When CaSn4 (R-3m) is calculated with r2SCAN meta-GGA, the formation energy is -0.26 eV per atom. We ran r2SCAN+U on BaNiTiO4 (Fmm2) and found that its formation energy is -2.76 eV per atom. We ran r2SCAN meta-GGA on Sc2VCr2Ge4 (Pnma) and found that its formation energy is -0.54 eV per atom. We ran r2SCAN+rVV10 on Ge3S5 (C2/m) and found that its formation energy is -0.36 eV per atom. When Au2CmBr5 (I4_1/amd) is calculated with r2SCAN+rVV10, the formation energy is -0.80 eV per atom. We ran r2SCAN meta-GGA on AgAlTe2 (Pmc21) and found that its formation energy is -0.42 eV per atom. When AmCo2 (I4_1/amd) is calculated with r2SCAN meta-GGA, the formation energy is 0.03 eV per atom. We ran r2SCAN meta-GGA on Li6MgF8 (Fm-3m) and found that its formation energy is -3.26 eV per atom. When LiCuMgCrO4 (P2/m) is calculated with r2SCAN+U, the formation energy is -2.12 eV per atom. When LaAlO3 (LAO) (C2/c) is calculated with r2SCAN meta-GGA, the formation energy is -3.48 eV per atom. Measurements on LaAlO3 (perovskite, R-3c) find a formation enthalpy of -1801.6 kJ/mol (298 K). When Ir3Pt2P2 (P4/nmm) is calculated with r2SCAN+rVV10, the formation energy is -0.38 eV per atom. We ran r2SCAN meta-GGA on Ge3WN4 (P-1) and found that its formation energy is -0.24 eV per atom. When CoTiMoS6 (P2/m) is calculated with r2SCAN+rVV10, the formation energy is -0.82 eV per atom. When FeRe2N3 (P4/mmm) is calculated with r2SCAN meta-GGA, the formation energy is -0.04 eV per atom. When Ba5Ta2W2O13 (Cmcm) is calculated with r2SCAN meta-GGA, the formation energy is -2.89 eV per atom. When Al3NbO6 (Cmcm) (non-spin-polarized) is calculated with r2SCAN meta-GGA, the formation energy is -3.07 eV per atom. When NaAgSiF6 (P321) is calculated with r2SCAN meta-GGA, the formation energy is -2.90 eV per atom. We ran r2SCAN meta-GGA on NaRu3O8 (P-3m1) and found that its formation energy is -1.04 eV per atom. When Fe3Sn (Pmmn) is calculated with r2SCAN meta-GGA, the formation energy is 0.12 eV per atom. When CoCuBe (P4/mmm) is calculated with DFT (PBEsol), the formation energy is -0.05 eV per atom. When In2TaO5 (Pc) is calculated with r2SCAN meta-GGA, the formation energy is -2.32 eV per atom. When V2Ru3Si (P-3m1) is calculated with r2SCAN meta-GGA, the formation energy is -0.53 eV per atom. When Ca3In3O4 (P-3m1) (non-spin-polarized) is calculated with r2SCAN meta-GGA, the formation energy is -2.13 eV per atom. When KSrGeNbO6 (P6_3/mmc) is calculated with r2SCAN meta-GGA, the formation energy is -2.60 eV per atom. We ran r2SCAN+U on GaRhO3 (R3c) (non-spin-polarized) and found that its formation energy is -1.56 eV per atom. When RhVS4 (P1) is calculated with r2SCAN+rVV10, the formation energy is -0.78 eV per atom. When BiSi2O4 (P1) is calculated with r2SCAN+rVV10, the formation energy is -2.56 eV per atom. We ran r2SCAN meta-GGA on B1 chromium nitride (non-spin-polarized) and found that its formation energy is -0.21 eV per atom. When CrN (Fm-3m) is measured, the formation enthalpy is -29 kcal/mol, or -0.629 eV/atom (298 K). When InSnO3 (R-3) is calculated with r2SCAN meta-GGA, the formation energy is -1.51 eV per atom. We ran r2SCAN meta-GGA on BaPdAl2O5 (C2221) and found that its formation energy is -2.62 eV per atom. We ran r2SCAN meta-GGA on PtInSi2 (P21/m) and found that its formation energy is -0.37 eV per atom. We ran r2SCAN meta-GGA on V2GaSn (P4/mmm) and found that its formation energy is -0.09 eV per atom.